DFT results

| Compound | Symmetry | System | Method | Result |
|---|---|---|---|---|
| Ba3AuIn (131) surface | Fmmm | - | r²SCAN | adsorption energy of H by r2SCAN -0.85 eV; adsorption energy of O by r2SCAN -2.74 eV; adsorption energy of H less that of O by r2SCAN 1.89 eV |
| TaMn3 (110) surface | Fm-3m | slab: large | r²SCAN | adsorption energy of H by r2SCAN -0.752 eV; adsorption energy of CO by r2SCAN -2.18 eV; adsorption energy of H less that of CO by r2SCAN 1.43 eV |
| AgAuZn2 (110) surface | Fm-3m | - | r²SCAN | adsorption energy of H by r2SCAN 0.06 eV; adsorption energy of OOH by r2SCAN 3.009 eV; adsorption energy of H less that of OOH by r2SCAN -2.95 eV |
| MnAl2 (100) surface | Immm | - | r²SCAN | adsorption energy of H by r2SCAN -0.083 eV; adsorption energy of CO by r2SCAN -0.70 eV; adsorption energy of H less that of CO by r2SCAN 0.62 eV |
| Pd13Ga2 | C2/m | slab: large | r²SCAN | adsorption energy of H by r2SCAN -0.67 eV; adsorption energy of S by r2SCAN -1.65 eV; adsorption energy of H less that of S by r2SCAN 0.98 eV |
| Ti4ZnAl5 (121) surface | P4/m | slab: large | r²SCAN | adsorption energy of H by r2SCAN -1.05 eV; adsorption energy of OH by r2SCAN -2.265 eV; adsorption energy of H less that of OH by r2SCAN 1.22 eV |
| Tm3Sb | P42/n | (110) surface | r²SCAN | adsorption energy of H by r2SCAN -1.24 eV |
| L10 NiPt (101) surface | - | - | r²SCAN | adsorption energy of H by r2SCAN -0.43 eV; adsorption energy of S by r2SCAN -1.669 eV; adsorption energy of H less that of S by r2SCAN 1.24 eV |
| DyMn2Si2 | I4/mmm | (103) surface | r²SCAN | adsorption energy of H by r2SCAN -0.46 eV; adsorption energy of NH2 by r2SCAN -0.94 eV; adsorption energy of H less that of NH2 by r2SCAN 0.48 eV |
| Zr3Rh5 (111) surface | Cmcm | - | r²SCAN | adsorption energy of H by r2SCAN -0.90 eV; adsorption energy of S by r2SCAN -2.716 eV; adsorption energy of H less that of S by r2SCAN 1.82 eV |
| Ta4VGe3 (101) surface | I4/mcm | - | r²SCAN | adsorption energy of H by r2SCAN -1.05 eV; adsorption energy of N by r2SCAN -2.68 eV; adsorption energy of H less that of N by r2SCAN 1.63 eV |
| TiFePt2 | I4/mmm | (112) surface | r²SCAN | adsorption energy of H by r2SCAN -0.548 eV |
| Zr6RhTe2 (10-10) surface | P-62m | - | r²SCAN | adsorption energy of H by r2SCAN -1.391 eV |
| HfPdAu2 (001) surface | Pmmn | - | r²SCAN | adsorption energy of H by r2SCAN -0.18 eV; adsorption energy of N by r2SCAN 0.19 eV; adsorption energy of H less that of N by r2SCAN -0.375 eV |
| LaNiSn2 (131) surface | Cmcm | - | r²SCAN | adsorption energy of H by r2SCAN -0.191 eV; adsorption energy of CO by r2SCAN -1.71 eV; adsorption energy of H less that of CO by r2SCAN 1.52 eV |
| Zr2TiN3 | Immm | slab: large | r²SCAN | adsorption energy of H by r2SCAN -0.212 eV |